DFT results

HCl-covered tetragonal SrTiO₃(001), TiO₂-terminated, at 14.9 HCl per nm², starting from the bare surface, periodic surface cell, 1.21 nm² in area by r2SCAN+rVV10 (remark: a rebuilt layer, which a real surface needn't reach; from a provisional projection) -> mean ICOHP of the intact back bonds to Sr, Ti before the modification (lifted surface O bonded to 1 H of the added atoms) -4.24 eV, mean ICOHP of the intact back bonds to Sr, Ti after the modification (lifted surface O bonded to 1 H of the added atoms) -2.99 eV
4H-silicon carbide, F–S defect pair (Fᵢ–S(C)), 4H polytype, charge +1, Cs symmetry, local vibrational mode: the only one found about its light atoms, mostly of atoms other than the defect's F, in a phonon gap by HSE06 at r2SCAN's lattice (remark: its lab check passed, but had no case like this; further local modes may be missing) -> harmonic wavenumber ν̃ 719 cm^-1
amorphous In-Ga-O with In:Ga = 1:1, O atom (bonded to 2 In and 1 Ga at 1.89 to 2.16 Å), quenched structure 5, no defects by LAK on r2SCAN geometries (remark: such values missed their lab check; a learned potential made the glass) -> ¹⁷O quadrupole coupling constant (C_Q) 5.49 MHz
reaction AlCpI* → AlI* + (Cp)* on Al-terminated NiAl(100) by rev-vdW-DF2 (remark: the barrier may be far too high, as the path may not begin at the reactant's lowest pose; further bonds break past the saddle) -> breaking Al-C bond distance at the TS 2.63 angstrom, abs(ν_imag) at the TS, rigid slab 12 cm^-1, net Bader charge of the adsorbate at the transition state -2.43 e, ZPE correction to the forward barrier 0.01 eV
wurtzite gallium nitride [P6₃mc], Li–Ge defect pair (LiGa–GeGa), charge 0, spin 1/2, about Cs symmetry, nucleus: N with 3 Ga at 1.94 Å, with the most spin by DD-PBE0 on HSE06 geometries -> a_iso(¹⁴N) 26.0 MHz, dipolar hyperfine coupling T of ¹⁴N (A∥ = A_iso + 2T) 35.4 MHz, C_Q(¹⁴N) 4.14 MHz, Voronoi spin population of the atom 0.758 electrons
low quartz (silica), Zr–Zr defect pair (ZrSi–ZrSi), energetically preferred configuration in each charge state by DD-r2SCAN (remark: the pair may not be bound; depends on the cell's size; not checked against measurements) -> rate of change with pressure of E_T − E_V for the (+1/0) level 134 meV/GPa, d(E_C − E_T)/dp, +1/0 level -5 meV/GPa
amorphous 2:3:1 indium-gallium-zinc oxide, O atom (bonded to 2 In, 1 Ga and 1 Zn; 3.13 Å from the defect) at an O vacancy (charge 0; the missing O was bonded to 3 In and 1 Ga; nearest metals In at 1.7 Å, In at 2.3 Å, Ga at 2.5 Å, Ga at 2.8 Å and In at 2.8 Å) by r2SCAN (remark: such values missed their lab check; a learned potential made the glass) -> ¹⁷O quadrupole coupling constant (C_Q) -3.56 MHz, asymmetry η_Q of the quadrupole coupling tensor 0.69
SiH₃N(CH₃)₂* on CH₂CHCH₂-precovered Ni-terminated δ-Ni₂Si(100) (cell axes ordered b < a < c, 2.9 CH₂CHCH₂ per nm²), slab area 1.05 × 10⁻¹⁴ cm² per cell by r2SCAN+rVV10//rev-vdW-DF2 (remark: the same calculation in rev-vdW-DF2 missed its lab check on clean surfaces; the layer rearranges into a higher form than its reference, and a lower one may exist; it may split as it lands) -> energy of adsorption (negative = exothermic) -1.64 eV
N on Si's site with added H near the interface of SiO2 on Si(001) (model 3), 7.3 Å into the Si from interface 1 by HISS (remark: one site in one model; the passivant doesn't stay bonded at the defect; not checked against measurements) -> binding energy E_b referenced to an isolated H atom, positive for a bound state, with the defect charge unchanged at 0 3.00 eV, E_bind (isolated H atom reference, E_F = E_VBM(Si), > 0 if bound) 2.60 eV, binding energy relative to an isolated H atom with the Fermi level at Si midgap (positive = bound) 3.00 eV, binding energy E_b with respect to a free H atom (E_F at the Si CBM, E_b > 0 if bound) 2.79 eV
β-Si3N4(0001) with 6.0 NH2 and 6.0 NH per nm², etch step (*N)2SiF2 + HBr(g) → (*N)SiBrF2 + *NH (HBr breaking the Si-N back bond; once the site has reacted with 1 HF; the site also has a dative bond to *NH2), 1.50 nm² cell by r2SCAN+rVV10 (remark: a proton is already shared or passed in the adsorbed state) -> ZPVE correction to the adsorption energy before reaction 0.15 eV
otherwise hydrogen-terminated diamond(110), reaction H(g) + CH3* → CH2* + H2(g) (abstraction by a radical) at a surface C atom, neighbouring C capped by H, 1.07 nm² simulation cell by rev-vdW-DF2//r2SCAN+rVV10 (remark: not checked against measurements) -> adsorption energy before reaction, E(adsorbed) − E(separated) -0.21 eV, overall reaction energy, from separated reactants to separated products -0.63 eV, pre-desorption reaction energy, from separated reactants to adsorbed products -0.69 eV, desorption energy of the gas-phase product 0.06 eV
amorphous 2:1:3 indium-gallium-zinc oxide, Zn atom (bonded to 5 O; 3.17 Å from the defect) at two interstitial H from a split H2 (charge 0; as one H on metal and a hydroxyl; the metals nearest to either H are Zn at 1.7 Å, Zn at 1.8 Å, Zn at 2.2 Å, In at 2.6 Å and In at 2.8 Å) by LAK on r2SCAN geometries (remark: such values missed their lab check; a learned potential made the glass) -> ⁶⁷Zn NQCC (C_Q) -21.4 MHz
Rh [Fm-3m], randomly placed Zn atoms on Rh sites, 12.0 per 100 lattice sites, atoms at rest, averaged over directions by r2SCAN + Kubo-Greenwood on PBEsol geometries -> residual electrical resistivity 37.4 μΩ·cm, ratio of residual resistivity ρ_0 to defect content 3.1 μΩ cm per % of sites
Zr(NMe2)4 adsorbed on amorphous HfO2 with 6.7 F per nm², molecular adsorbate, areal density 0.84 nm⁻² by ωB97M-V//r2SCAN+rVV10 (remark: not checked against measurements; one small patch, and a learned potential made the glass; the surface is metastable, as it has a lower form) -> adsorption energy, defined as E(adsorbate/surface) − E(surface) − E(free adsorbate) -3.09 eV
Ir(MeCp)(cod) adsorbed on Ir(111) precovered with 3.7 N per nm², 1.61 nm² cell, cod: 1,5-cyclooctadiene by optB88-vdW//rev-vdW-DF2 (remark: the same calculation in rev-vdW-DF2 missed its lab check on clean surfaces) -> energy of adsorption (negative = exothermic) -1.49 eV, ΔΔE_ads vs. clean surface (positive = weaker binding) -0.13 eV
reaction [Mo(OH)₄(H₂O)₂] + H₃PO₄ ⇌ [MoO(HPO₄)(H₂O)₄] + H₂O in aqueous solution, ligand, in any protonation state: phosphate by PBE0-D3(BJ)/SMD//B3LYP-D4 with 12 explicit outer waters (remark: not checked against measurements, and ωB97M-V/SMD's mean absolute error on binding constants is 2.5 log units) -> logarithm of the equilibrium constant (log_10 K) at 25 °C 0.3
ordered In₀.₂₅Al₀.₇₅P [P-43m], Sb-for-In substitution (SbIn), ordered alloy, elemental reference states for all atomic chemical potentials by rev-vdW-DF2 with HSE06 band edges (remark: not checked against measurements) -> formation energy (E_F = E_g/2) 1.96 eV, lowest-formation-energy charge state at midgap 1 e
elementary step SiH₃N(CH₃)₂* → SiH₂N(CH₃)₂* + H* on the Si termination of Mo₃Si(110) at 5.9 nm⁻² I precoverage, slab area 1.35 × 10⁻¹⁴ cm² per cell by RPBE//rev-vdW-DF2 (remark: the layer rearranges into a higher form than its reference, and a lower one may exist; getting through the layer probably has a higher barrier; the reactant is unbound in this method, so this means little) -> transition-state energy relative to the adsorbed reactant 2.21 eV
amorphous In-Ga oxide (In:Ga = 2:1), O atom (bonded to 2 In and 1 Ga; 3.61 Å from the defect) at an O vacancy with one H 4.4 Å away (charge +1; as H on metal; the missing O was bonded to 1 In and 2 Ga; the metals nearest to the vacant site are Ga at 2.1 Å, Ga at 2.5 Å, In at 2.7 Å, In at 3.1 Å and Ga at 3.2 Å) by HSE06 on r2SCAN geometries (remark: such values missed their lab check; a learned potential made the glass) -> ¹⁷O quadrupole coupling constant (C_Q) 6.17 MHz
F⁻-mediated splitting of WO₂(OH)-OWO₂OH (WO₃ model cluster) at its W–O bond under aqueous conditions, with 6 extra explicit water molecules and 1 M etchant, route where the new group first attaches to the metal by ωB97M-V/C-PCM//B3LYP-D4 (remark: this method missed its lab check; the change with temperature is unreliable; the metal has fewer neighbors than in many solids, so may react far more easily than its film; the metal may hold too few waters; ωB97M-V's barriers on metals are below measured ones; forms with a further bridge, which can be much lower, were left out) -> log₁₀(k_TST/s⁻¹) per bond (80 °C, [etchant] = 1 M) 6.8
bare rutile TiO2(110), F atom (in F4Mo; bonded to Mo; F-Mo 1.85 Å; one of 2 alike) of reacted MoF6 (split into F4MoO (with O from the slab, on O and Ti) and 2 × F (on Ti)), coverage 0.87 per nm² by r2SCAN ΔSCF on r2SCAN+rVV10 geometries (remark: its lab check passed, but had no case like this; other products may be lower) -> E_B(F 1s) (adsorbate-free surface E_vac = 0, calibrated to one experimental line) 690.09 eV
amorphous InGaZnO4 of low density (5.24 g/cm³), O atom (neighbours In at 2.12 Å (which has 4 O), In at 2.15 Å (5 O), Zn at 2.15 Å (4 O); 2.22 Å from the defect) at an O vacancy (charge +2; the missing O was bonded to 1 In, 1 Ga and 1 Zn; nearest metals In at 1.8 Å, Zn at 2.1 Å, Ga at 2.5 Å, Zn at 2.8 Å and Zn at 3.1 Å) by r2SCAN with half a core hole (remark: such values missed their lab check; a learned potential made the glass; includes a lasting rearrangement of the glass) -> oxygen K-edge absorption threshold shift ΔE relative to the same atom in the absence of the defect -0.97 eV, O K-edge NEXAFS centroid shift referenced to the same atom without the defect -0.91 eV
AlAs (space group F-43m) doped with 3.4×10²⁰ cm⁻³ Ge occupying 1.56% of the As sublattice, periodic dopants in the neutral charge state, lattice vectors of the r2SCAN-relaxed undoped host, spin-orbit effects omitted by TASK on r2SCAN geometries (remark: not checked against measurements; its carriers are neither clearly free nor bound; the valence band edge is ill-defined) -> mean energy of the minority-spin Ge p level in the valence band (above the valence band edge) -0.130 eV, bottom of the minority-spin Ge p level in the valence band (above the valence band edge) -0.20 eV, top of the minority-spin Ge p level in the valence band (above the valence band edge) -0.050 eV, filling of the minority-spin Ge p level in the valence band 100 %, share on Ge of the minority-spin Ge p level in the valence band 29 %
the reaction CHCHCCHC* → CHCHCCC* + H* on Al/Cu-terminated η2-CuAl(001) (axes b < c < a) by optB88-vdW//rev-vdW-DF2 (remark: the same calculation in rev-vdW-DF2 missed its lab check) -> transition-state energy relative to the adsorbed reactant 1.47 eV